IGZO [P2/m], W atom occupying an In lattice site, with its cations ordered, in its lowest form at each charge
functional: HSE06
remark: not checked against measurements
relaxation volume (charge +2, Fermi level at the valence band top): 3.0 Å³
relaxation volume (charge +2, Fermi level at the conduction band bottom): 10.4 Å³

iridium monosilicide [Pnma], N bound to the Ir vacancy, N next to 3 Si and 1 Ir
functional: RPBE on rescaled r²SCAN geometries
remark: not checked against measurements
binding energy of interstitial N to the vacancy (positive if they attract, without zero-point energy): 1.61 eV
binding energy of interstitial N to the vacancy (positive if they attract, with zero-point energy from r2SCAN): 1.62 eV

elementary step Mo(NH3)Br2* → Mo(NH3)Br* + Br* on β-Mo2N(001) (Mo/N termination)
functional: harmonic transition-state theory on rev-vdW-DF2
remark: this method missed its lab check on barriers
log10 of the forward rate constant in s⁻¹ (200 °C): 7.2
log10 of the forward rate constant in s⁻¹ (300 °C): 8.2
log10 of the forward rate constant in s⁻¹ (400 °C): 8.9
log10 of the backward rate constant in s⁻¹ (300 °C, per site at unit coverages): 7.6

amorphous phase of In-Ga-Zn-O with 3:1:1 cation stoichiometry, In atom (neighbours O at 2.08, 2.10, 2.11, 2.16, 2.29 and 2.58 Å; nearest metal Zn at 2.92 Å; 4.84 Å from the defect) at an O vacancy (charge +1; the missing O was bonded to 3 In; nearest metals In at 1.9 Å, In at 2.1 Å, In at 2.7 Å, Zn at 3.2 Å and In at 3.6 Å)
functional: HSE06 on r²SCAN geometries
remark: a learned potential made the glass; this form is never the stable one in HSE06
net s spin on the atom (in its PAW sphere): 0.001 electrons
net p spin on the atom (in its PAW sphere): 0.001 electrons
net d spin on the atom (in its PAW sphere): 0.001 electrons

non-crystalline TiO2 with 4.1 surface OH groups per square nanometer, reaction O-H* + MoCl5 → O-MoCl4* + HCl at a full inhibitor layer of acetylacetone (enol) (bound by Hacac + OH* → C5H7O2* + H2O; 2.0 per nm²), less one molecule per cell,, 1.46 nm² cell
functional: optB88-vdW//r²SCAN+rVV10
remark: not checked against measurements; one patch of a glass that a learned potential made
transition-state energy (relative to the separated reactants): -1.03 eV
activation barrier (from the adsorbed state): 0.21 eV
shift of the transition-state energy by the inhibitor (inhibited less uninhibited surface, each at its best site): -0.13 eV
reaction energy (from the separated reactants to the adsorbed products): -1.39 eV
reaction energy (from the separated reactants to the separated products): -0.85 eV

gas-phase reaction SnH3(OMe) → SnH2(OMe) + H
functional: a collision-limit estimate on CCSD(T)//PBE0-D3(BJ)
remark: not checked against measurements
log10 of an upper bound on the high-pressure rate constant in s⁻¹ (200 °C): -17.6
log10 of an upper bound on the high-pressure rate constant in s⁻¹ (300 °C): -11.6
log10 of an upper bound on the high-pressure rate constant in s⁻¹ (400 °C): -7.3

single copper adatom on the (111) surface of iridium with quarter-monolayer chlorine coverage
functional: RPBE
remark: not checked against measurements; the adatom is metastable, as it's lower once it enters or rearranges the surface; it may sink or react before it hops; it has partly or wholly broken a bond of the surface; the added element's arrangement is assumed
hopping diffusion barrier in the easiest direction: 0.416 eV

polar orthorhombic (Pca21) ZrO2, (111) film at -2% biaxial strain, single domain, axis 1 the long one and 3 along the polarization as counted from fluorite
functional: PBEsol
remark: not checked against measurements
piezoelectric constant e33: -2.08 C/m²
piezoelectric constant e31: -1.20 C/m²
piezoelectric constant e32: -1.96 C/m²
piezoelectric constant e15: -0.18 C/m²
piezoelectric constant e24: 0.80 C/m²